Computed values

Within DFT (r2SCAN), Si_3≡Si• plus NH2 near the Si(001) interface with Al2O3 (interface 1 (Al2O3 on the upper Si(001) face), 0.9 Å into the Si) (remark: one site in one model; the site was built around H, so may be tight; a lower structure may be missing; the passivant also bonds to other atoms; its depth differs with its charge; not checked against measurements) is found to have a binding energy (positive if bound) relative to a free NH2 radical, charge 0 before and after of 3.69 eV, a NH2 dissociation energy to the free NH2 radical, Fermi level at the valence-band edge of silicon of 3.69 eV, an E_b relative to an isolated NH2 radical (positive if bound), E_F at midgap of Si of 3.69 eV and an E_b (>0 bound, free NH2 radical reference) with E_F at the CBM of Si of 3.31 eV. The band of the bend of OH bonded to Si (mixed with the Si-O stretch of OH bonded to Si; motion of the slab's own bonds; one mode per cell) at the reacting site before the step O-H* + RuCp2 → O-Ru(C5H5)* + CpH on Q³ α-cristobalite SiO2(101) surface (4.9 SiOH nm⁻²) (cell covering 1.6 square nanometres) was studied in rev-vdW-DF2 (remark: such values missed their lab check in r2SCAN+rVV10), where its wave number (harmonic) equals 976 cm-1. Within PBEsol on HSE06 geometries, an Y–F defect pair (Y_Hf–F_O) in ferroelectric orthorhombic hafnium oxide (charge -1, spin 1/2, on the O site with 3 Hf at a mean 2.10 Å, about C1 symmetry, nucleus: Hf with 7 O at 2.06 to 2.25 Å, 3.15 Å from the atom with the most spin) (remark: hardly checked against measurements for such a metal; this charge is never the stable one; the electron may be partly the host's own; the orbital term is left out, and may be large; the isotropic part lacks core polarization) is found to have a ¹⁷⁷Hf Fermi contact hyperfine interaction of 3.94 MHz and a ¹⁷⁷Hf anisotropic hyperfine parameter b (A∥ = a + 2b) of 8.23 MHz. A Li–F defect pair (Li_Ga–F_N) in wurtzite gallium nitride (charge 0, Cs symmetry, local vibrational mode: the 3rd highest of 6, mostly of atoms other than the defect's Li and F, in a phonon gap) was studied in HSE06 at r2SCAN's lattice (remark: its lab check passed, but had no case like this), where its harmonic wavenumber for a supercell of 72 lattice sites with single-k-point sampling equals 499 cm-1. Mg at the Al position (Mg_Al) in α-alumina was studied in DD-RSH-CAM (remark: this charge state isn't settled), where its nearest-neighbor Mg-O distance (charge state +3) equals 1.81 Å and its off-centre displacement of the Mg atom at charge +3 equals 0.62 Å. Within PBEsol on HSE06 geometries, a Li–Fe defect pair (Li_Ga–Fe_Ga) in β-gallium oxide (S = 5/2 center of charge -2 and roughly C1 symmetry, on one Ga site coordinated by 6 O at 2.00 Å on average and another by 6 O at 2.00 Å on average) is found to have a combined contribution of all iron atoms to the net spin magnetisation of 4.02 electrons, a combined contribution of all gallium atoms to the net spin magnetisation of 0.07 electrons, a combined contribution of all lithium atoms to the net spin magnetisation of 0.00 electrons and a combined contribution of all oxygen atoms to the net spin magnetisation of 0.91 electrons. An O atom (bonded to 1 In and 2 Ga at 1.85 to 2.21 Å) in amorphous In-Ga-Zn oxide (In:Ga:Zn = 1:4:1) (defect-free, quenched sample 7) was studied in DFT (r2SCAN) (remark: such values missed their lab check; a learned potential made the glass), where its ¹⁷O quadrupole coupling C_Q (eQV_zz/h) equals 5.35 MHz and its electric field gradient asymmetry parameter equals 0.41. Within r2SCAN+rVV10, tetragonal (P42/nmc) Hf0.5Zr0.5O2:Sc,Cl with Sc at a cation-site fraction of 6.25% and Cl at an anion-site fraction of 3.12% (σ = 0, single SQS configuration, Hf15Zr15Sc2O62Cl2) (remark: this method missed its lab check; the tetragonal cell is distorted, and is tetragonal only on average) is found to have an energy relative to the polar o-phase (Pca2_1) of 44.4 meV per formula unit. Si on Zr's site next to interstitial O in monoclinic ZrO2 (P21/c) (charge +1, at a 3-fold site of O, C1 symmetry) was studied in DFT (r2SCAN), where its d(O–O) at the defect equals 1.349 Å, its average Si–O bond length over 2 bonds to the defect Si equals 1.756 Å and its total spin moment m_spin equals 1 Bohr magnetons. Within HSE06 on r2SCAN geometries, As on Al's site at the Al core of the perfect 60° dislocation in AlAs (F-43m) (Burgers vector 1/2⟨110⟩, line along ⟨110⟩, glide plane (111), core structure: glide set, with a 5/7 ring and a single period, one defect per 16.1 Å of line) (remark: the same calculation in r2SCAN missed its lab check in Si) is found to have a segregation energy from the bulk (charge state +1) to the dislocation core (charge state 0), Fermi level at mid-gap, sign chosen so that positive means attraction of 2.96 eV and a defect–dislocation binding energy for q = 0, positive for attraction of 3.05 eV. Within hybrid DFT (HSE06), Bi at the Ca position (Bi_Ca) in fluorite calcium fluoride (using elemental reference phases for the atomic chemical potentials) (remark: not checked against measurements) is found to have a formation energy with the Fermi level at midgap of 5.69 eV, a q minimizing the formation energy E_f(q) at E_F = E_g/2 above the VBM of 1 e, a defect formation energy ΔH_D,q (q = +3, E_F = E_V) of -0.96 eV, a defect formation energy ΔH_D,q (q = +2, E_F = E_V) of -0.22 eV, a defect formation energy ΔH_D,q (q = +1, E_F = E_V) of 0.96 eV and a defect formation energy ΔH_D,q (q = -1, E_F = E_V) of 15.20 eV. Within rev-vdW-DF2, the reaction Ta(NH2)(Cp)* → TaCp(NH)* + H* on N-terminated ε-TaN(10-11) (remark: this method puts whole depositions too far uphill) is found to have a Δ_rE for separately adsorbed species of -1.08 eV.